Simulation summary

Calculations on B1 CaS ((001)-plane biaxial strain: -0.75%) with PBEsol (remark: doubtful) yield a me* of 0.39 m0.

With PBE+D4, we obtain for rock-salt BrNa [Fm-3m, #225] (at 6 GPa) a me* of 0.30 m0.